Within r2SCAN + SOC, Fe2Se (space group Cmcm) is found to have a MAE per unit volume of 0.62 MJ/m³ and a magnetocrystalline anisotropy energy of 0.097 meV per magnetic atom.

Within r2SCAN + SOC, Co3Pt5 (space group Cmmm) is found to have a MAE per unit volume of 0.43 MJ/m³, a magnetocrystalline anisotropy energy of 0.10 meV per magnetic atom, an anisotropy field Ba of 1.3 T, a dimensionless magnetic hardness (κ) of 0.86 and a theoretical (BH)_max of 146 kJ/m³.

Within r2SCAN + SOC, MnCrSe4 (space group P2/m) is found to have a MAE per unit volume of 0.20 MJ/m³.

Within r2SCAN + SOC, Hf6CrSi2 (space group P-62m) is found to have a MAE per unit volume of 0.49 MJ/m³ and a magnetocrystalline anisotropy energy of 0.52 meV per magnetic atom.

MnNi9Ge2 (space group P4/mmm) was studied in r2SCAN + SOC, where its MAE per unit volume equals -0.017 MJ/m³ and its magnetocrystalline anisotropy energy equals -0.0024 meV per magnetic atom.

TiNi5Pt6 (space group Cmmm) was studied in r2SCAN + SOC, where its MAE per unit volume equals 2.69 MJ/m³, its magnetocrystalline anisotropy energy equals 0.54 meV per magnetic atom, its anisotropy field Ba equals 18 T, its dimensionless magnetic hardness (κ) equals 4.90 and its theoretical (BH)_max equals 28 kJ/m³.

ZrMnRh4Zn2 (space group P4/mmm) was studied in r2SCAN + SOC, where its MAE per unit volume equals 0.70 MJ/m³ and its magnetocrystalline anisotropy energy equals 0.50 meV per magnetic atom.

Within r2SCAN + SOC, V6Cr5Mn (space group Immm) is found to have a MAE per unit volume of 0.0099 MJ/m³ and a magnetocrystalline anisotropy energy of 0.0008 meV per magnetic atom.

MnCoZn (space group I4mm) was studied in r2SCAN + SOC, where its MAE per unit volume equals 0.17 MJ/m³ and its magnetocrystalline anisotropy energy equals 0.020 meV per magnetic atom.

Within r2SCAN + SOC, FeVO4 (space group Pnc2) is found to have a MAE per unit volume of 0.16 MJ/m³ and a magnetocrystalline anisotropy energy of 0.061 meV per magnetic atom.

FeNi2 (space group Cmcm) was studied in r2SCAN + SOC, where its MAE per unit volume equals 0.12 MJ/m³, its magnetocrystalline anisotropy energy equals 0.0081 meV per magnetic atom, its anisotropy field Ba equals 0.19 T, its dimensionless magnetic hardness (κ) equals 0.24 and its theoretical (BH)_max equals 207 kJ/m³.

Within r2SCAN + SOC, TiNi2Rh (space group P4/mmm) is found to have a MAE per unit volume of -0.18 MJ/m³ and a magnetocrystalline anisotropy energy of -0.027 meV per magnetic atom.

Mg2CrBr6 (space group C2/m) was studied in r2SCAN + SOC, where its MAE per unit volume equals 0.15 MJ/m³ and its magnetocrystalline anisotropy energy equals 0.22 meV per magnetic atom.

Within r2SCAN + SOC, LiAlVF6 (space group P-31c) is found to have a MAE per unit volume of 0.032 MJ/m³ and a magnetocrystalline anisotropy energy of 0.019 meV per magnetic atom.

La6MnTe2 (space group P-62m) was studied in r2SCAN + SOC, where its MAE per unit volume equals 0.041 MJ/m³ and its magnetocrystalline anisotropy energy equals 0.074 meV per magnetic atom.

Nb2Fe3Sn (space group P63/mmc) was studied in r2SCAN + SOC, where its MAE per unit volume equals 1.22 MJ/m³ and its magnetocrystalline anisotropy energy equals 0.23 meV per magnetic atom.

MgFe2PdO6 (space group R3) was studied in r2SCAN + SOC, where its MAE per unit volume equals 0.032 MJ/m³ and its magnetocrystalline anisotropy energy equals 0.010 meV per magnetic atom.

Mn2PdAu9 (space group P4/mmm) was studied in r2SCAN + SOC, where its MAE per unit volume equals -0.45 MJ/m³ and its magnetocrystalline anisotropy energy equals -0.29 meV per magnetic atom.

Zr2Mo3Co (space group P63/mmc) was studied in r2SCAN + SOC, where its MAE per unit volume equals 0.15 MJ/m³ and its magnetocrystalline anisotropy energy equals 0.095 meV per magnetic atom.

Within r2SCAN + SOC, Fe4Co8GaGe3 (space group R-3m) is found to have a MAE per unit volume of -0.013 MJ/m³ and a magnetocrystalline anisotropy energy of -0.0012 meV per magnetic atom.

LaYFe10 (space group Pmmm) was studied in r2SCAN + SOC, where its MAE per unit volume equals 0.034 MJ/m³ and its magnetocrystalline anisotropy energy equals 0.0040 meV per magnetic atom.

Within r2SCAN + SOC, Fe3Co (space group R-3m) is found to have a MAE per unit volume of -0.10 MJ/m³ and a magnetocrystalline anisotropy energy of -0.0073 meV per magnetic atom.

CoHf3S6 (space group R-3) was studied in r2SCAN + SOC, where its MAE per unit volume equals 0.25 MJ/m³ and its magnetocrystalline anisotropy energy equals 0.30 meV per magnetic atom.

V2AsN (space group P63/mmc) was studied in r2SCAN + SOC, where its MAE per unit volume equals -0.53 MJ/m³ and its magnetocrystalline anisotropy energy equals -0.079 meV per magnetic atom.